Compound  Space group  Case  Functional  Charge-state +1 formation energy (E$_{F}$ at the VB maximum) [eV]  Charge-state 0 formation energy (E$_{F}$ at the VB maximum) [eV]  Charge-state -1 formation energy (E$_{F}$ at the VB maximum) [eV]
Zn$_{2}$Si$_{2}$SbAs$_{3}$  C2  phosphorus-on-silicon substitution (PSi), in the growth environment that most promotes this defect  r²SCAN with HSE06 band edges  1.14  2.12  3.40